First-principles data

DFT-HSE06 run on CaZrO3 (R-3), (0001) surface, 10.1 Å film finished: surface energy = 0.89 J/m²
MACE-MPA-0 (machine-learned potential) run on IrMgGe (P4/nmm), (001)-oriented surface, 12.3 Å thick finished: surface energy = 0.78 J/m²